Calculated properties

## bare W(110) versus amorphous Si3N4 with 4.3 NH2 and 4.3 NH per nm², initial uptake of tetrakis(dimethylamido)molybdenum after the inhibitor acetic acid (100 Pa; a layer with a one-molecule gap in each cell wherever it stays), precursor at 10 Pa
transition-state theory on optB88-vdW//r2SCAN+rVV10 (no better than guessing on published processes) results
remark: r2SCAN+rVV10 missed its lab check on sticking probabilities; first steps on ideal surfaces, not a film's selectivity; one patch of a glass that a learned potential made; the reference surface relaxed to a lower form; the slab has a lower form; this approach missed its lab check on selectivity; uptake on Si3N4 may be too low; uptake on W(110) is rough
log10(R_W(110)/R_Si3N4) for uptake at 150 °C: -12.2
log10(R_W(110)/R_Si3N4) for uptake at 250 °C: -10.1
log10(R_W(110)/R_Si3N4) for uptake at 350 °C: -8.6